Compound	Case	Method	Remark	Result
otherwise clean Si$_{0.5}$Ge$_{0.5}$(001)-2×1 with its in-plane lattice constant fixed to that of Si (strain −2.0%)	reaction GeH2* → GeH* + H* (decomposition of an adsorbed fragment; the group's H moves to a surface Si atom that is two bonds from its site) bridging the two atoms of one dimer (Si and Si), A = 2.36 nm² per surface cell	transition-state theory on rev-vdW-DF2//r2SCAN+rVV10	r2SCAN+rVV10 missed its lab check on barriers; one random arrangement of the alloy	log10(k/s⁻¹) at 400 °C 8.7; log10(k/s⁻¹) at 600 °C 9.8; log10(k/s⁻¹) at 800 °C 10.4; log10(k/s⁻¹) at 1000 °C 10.9
alpha-cristobalite SiO$_{2}$ (101) surface, single silanol coverage 4.9 /nm²	reaction O-WF5* + GeH4 → O-WHF4* + GeH3F (ligand swap with a co-reactant; following O-H* + WF6 → O-WF5* + HF; the grafted W is bonded to one O of the surface), A = 1.63 nm² per surface cell	transition-state theory on rev-vdW-DF2//r2SCAN+rVV10	not checked against measurements; the products lie above the transition state	base-10 logarithm of the rate constant (s⁻¹) at 300 °C, with the adsorbed state as the initial state -1.2; base-10 logarithm of the rate constant (s⁻¹) at 400 °C, with the adsorbed state as the initial state 0.6
clean Si(001)-(2×1)	reaction C2H2(g) → C2H2* (addition to dangling bonds; one C atom bonds to each site) at the two atoms of one dimer (bare Si and bare Si), A = 2.36 nm² per surface cell	transition-state theory on r2SCAN+rVV10	this method missed its lab check on barriers; a barrierless path may exist	base-10 logarithm of the rate constant (s⁻¹) at 400 °C, with the adsorbed state as the initial state 11.9; base-10 logarithm of the rate constant (s⁻¹) at 600 °C, with the adsorbed state as the initial state 12.0; base-10 logarithm of the rate constant (s⁻¹) at 800 °C, with the adsorbed state as the initial state 12.0; base-10 logarithm of the rate constant (s⁻¹) at 1000 °C, with the adsorbed state as the initial state 12.1